Calculated properties

## reaction RhO(EtCp)* → RhO* + (EtCp)* on Rh(211)
rev-vdW-DF2 results
remark: this method missed its lab check; a bond is so stretched that an adsorbate may be little more than its pieces
E_a from the adsorbed reactant: 0.37 eV

## the reaction Ru(chd)(CO)3* → Ru(CO)3* + chd* on Ru(10-15) precovered with 5.9 NH per nm², 1.69 nm² cell, chd: 1,3-cyclohexadiene
rev-vdW-DF2 results
remark: this method missed its lab check on clean surfaces' barriers; the layer rearranges into a higher form than its reference, and a lower one may exist; an adsorbed state may be short-lived; the search may have missed a lower arrangement of the layer; DFT didn't follow the whole path
E_a from the adsorbed reactant: 1.41 eV

## reaction Ir(EtCp)(CO)2* → Ir(cyclo[C(CHCH3)CHCHCHCH])(CO)2* + H* on Ir(111) precovered with 7.4 O per nm², 1.61 nm² of surface per periodic cell
RPBE//rev-vdW-DF2 results
remark: the reactant is unbound in this method, so this means little
E_a from the adsorbed reactant: 1.30 eV

## the reaction CH2CCH* → CHCCH* + H* on Al/Ru-terminated RuAl(110)
RPBE//rev-vdW-DF2 results
E_a from the adsorbed reactant: 0.81 eV

## decomposition of *Mo(C6H6)(CO)3 to *Mo(CO)3 and *C6H6 on CO-modified Mo(110) (CO coverage 9.1 nm⁻²), 1.75 nm² of surface per periodic cell
r2SCAN+rVV10//rev-vdW-DF2 results
remark: the same calculation in rev-vdW-DF2 missed its lab check on clean surfaces' barriers; only an estimate, as no saddle converged
E_a from the adsorbed reactant: 5.57 eV
apparent activation energy relative to the gas-phase reactant: 0.23 eV